First-principles data

Task: estimate the r2SCAN meta-GGA result for MgSn(SO4)3 in R3c.
Answer: effective mass of conduction electrons within the a–b plane 0.52 m0 and effective mass of electrons along the crystallographic c axis 0.54 m0

Q: What does r2SCAN meta-GGA give for CuInSiS4 in I-4?
A: The effective mass of conduction electrons within the a–b plane is 0.27 m0 and the effective mass of electrons along the crystallographic c axis is 0.47 m0.